Calculated properties

crystal	case	theory	remark	kB T² d ln k/dT for the reaction from the adsorbed state at 250 °C [eV]	log10 of the first-order rate constant for reaction of the adsorbed species, in s⁻¹, at 250 °C	log10 kr (reverse reaction, kr in s⁻¹) at 250 °C	Ea,des of the gaseous product at 250 °C (Arrhenius) [eV]	log10 of the desorption rate constant of the gaseous product in s⁻¹ at 250 °C	log10 γ (γ = reaction probability per collision) at 250 °C
amorphous HfO2 with 6.7 F per nm²	reaction F* + HfCl4 → Cl* + HfFCl3 at a full inhibitor layer of aniline (bound by aniline → aniline*; 3.3 per nm²), less one molecule per cell,, 1.19 nm² cell, gas at 10 Pa	transition-state theory on optB88-vdW//r2SCAN+rVV10	not checked against measurements; one patch of a glass that a learned potential made; the slab has a lower form; with estimated vibrations	0.07	12.4	4.5	1.87	0.3	0.0